PBE gives ordered Sn0.25Si0.75C (No. 215) (-1% biaxial strain in the (111) plane) a V/N of 11.6 Å^3/atom.
SCAN predicts that Cd4CuAs3 (No. 187) has a V/N of 21.9 Å^3/atom.